Computed values

Calculations on AcCl4La3O4 (#25) with HSE06 yield a computed direct band gap of 5.73 eV, a computed Eg (with SOC) of 5.66 eV and a computed smallest same-k valence-to-conduction gap with SOC of 5.66 eV.